Computed values

r2SCAN predicts that Ge1 Na2 O4 Zn1 (#7) has a shear modulus of 30 GPa and a modulus of elasticity of 79 GPa.
r²SCAN+rVV10 predicts that the (100) facet of Ag2 Cu1 P1 Te4 (#82) (remark: perhaps lowered by a distortion) has a surface formation energy of 0.46 J/m².
r2SCAN gives Al1 Mn1 Ni6 (#225) a K0 of 192 GPa.
r2SCAN gives La2Ir5B4 (Fmmm) a formation energy per atom of -0.81 eV atom⁻¹.
r²SCAN+rVV10 predicts that P2 Se6 Sr2 (#14) has a formation energy per atom of -1.14 eV atom⁻¹.
r2SCAN predicts that In3 Sc1 Zr12 (#123) has a K0 of 94 GPa.
r2SCAN predicts that Ag1 Hf7 Pd16 Sn8 (#225) has a formation energy per atom of -0.68 eV atom⁻¹.
r²SCAN+rVV10 gives o'-P2O5 (Pnma) a formation energy per atom of -2.16 eV atom⁻¹. When P4O10 (H (hexagonal), R3c) is measured, the formation enthalpy is -3009.9 kJ/mol.
r2SCAN gives a neutral N vacancy (VN) in N4 Y1 Zr5 (#12) (at the N-rich extreme) an E_f of 4.16 eV.
r2SCAN predicts that the (010) facet of Cu2 K2 Te5 (#63) has a workfunction of 4.34 eV.
HSE06 gives ZnTiN2 (Pna21) a calculated smallest direct band-gap energy Eg,dir of 4.05 eV, a crystallographic density Dx of 4.89 g/cm3 and an E_hull (compound itself excluded from the hull) of -30 meV atom⁻¹.
HSE06, as a correction to r²SCAN gives the (001) surface of Ca3Al2O6 (I4/mmm) an electron affinity (EA) from the HSE06 hybrid functional of 0.89 eV and a HSE06 E_vac − E_VBM at the most stable surface of 5.09 eV.